First-principles data

HSE06 hybrid DFT gives triclinic TeSe3O in P1 (-1.5% (001) biaxial strain) a calculated Eg of 1.67 eV.

HSE06 hybrid DFT gives PbGeSeO6 in P312 (+0.75% uniaxial strain along [0001]) a calculated Eg of 3.44 eV.

HSE06 hybrid DFT gives tetragonal ordered AlTe0.5S0.5 in P4/mmm (fixed Ga2TeS cell) a calculated Eg of 0.00 eV.

DFT (PBEsol) gives In2Te in Cmcm a calculated Eg of 0.00 eV.

r²SCAN+D3(BJ) predicts that orthorhombic ZrS3 (zirconium trisulfide) in Cmcm (+1.5% [001] uniaxial strain, lateral dimensions fixed) has a calculated Eg of 1.32 eV. In the lab, unstrained ZrS3 (ZrSe3 type, P21/m) shows an optical gap of 2.08 eV (single crystal, indirect exciton gap, E perpendicular to b, optical absorption).

r²SCANh predicts that trigonal In2Al2PAs3 in P3m1 has a calculated Eg of 1.47 eV.

TM predicts that monoclinic ordered Sn0.5Ge0.5Se in C2/m (uniaxial strain ε = -1% along [0001]) has a calculated Eg of 0.00 eV.

HSE06 hybrid DFT gives rhombohedral HNiOF in R3m (tetrahedral spin order) a calculated Eg of 5.44 eV.

HSE06 hybrid DFT predicts that monoclinic HfGeN2O in Cc (-0.5% (001) biaxial strain) has a calculated Eg of 4.85 eV.

vdW-DF2 predicts that monoclinic Lu3S4 in C2/m has a calculated Eg of 0.00 eV.

HISS+SOC predicts that triclinic GeH3F2NOS in P-1 (at a pressure of 0.5 GPa) has a calculated Eg of 7.75 eV.

HSE06+D3 predicts that monoclinic C3BrN in P21/m has a calculated Eg of 4.90 eV.

rVV10 predicts that triclinic C6H6N4O2 in P-1 has a calculated Eg of 2.31 eV.

PBEsol+SOC predicts that cubic CoAuAl in F-43m (remark: not the ground state) has a calculated Eg of 0.00 eV.

r²SCAN+rVV10 predicts that cubic SnTe2 (tin ditelluride) in Pa-3 (initial space group Pbca) has a calculated Eg of 0.00 eV.

DD-r²SCANH gives tetragonal MgAu2SiS4 in I-42m a calculated Eg of 1.65 eV.

GLLB-SC predicts that hexagonal ZnSnSSe in P63mc (+1% (0001) biaxial strain, out-of-plane dimension fixed) has a calculated Eg of 1.65 eV.

HISS+SOC predicts that Cs3RbSe2 in P-4m2 has a calculated Eg of 2.81 eV.

sX-LDA gives chalcopyrite cadmium tin arsenide (-1.5% (001) biaxial strain) a calculated Eg of 0.25 eV. As measured, unstrained CdSnAs2 (chalcopyrite, I-42d) has a band gap of 0.26 eV (0 K).

r²SCAN+D3(BJ)+SOC gives tetragonal O (oxygen) in P42/mnm (at a pressure of 4 GPa) a calculated Eg of 0.99 eV.

HSE06@PBE predicts that hexagonal NaLiB2C2 in P-6m2 (uniaxial strain ε = +2% along [0001]) has a calculated Eg of 1.71 eV.

r2SCAN meta-GGA gives cubic Mo2PtNiSi2 in F-43m a calculated Eg of 0.00 eV.

vdW-DF-cx predicts that tetragonal WFePt6 in P4/mmm has a calculated Eg of 0.00 eV.

PBE0 gives monoclinic Pb3Zn4S7 in Cm a calculated Eg of 2.51 eV.